Computed values

V$_{13}$O$_{16}$ (I$\bar{4}$3m) by DFT (r2SCAN) => energy of the FM state above the lowest magnetic order (collinear or noncollinear) 222 meV per magnetic atom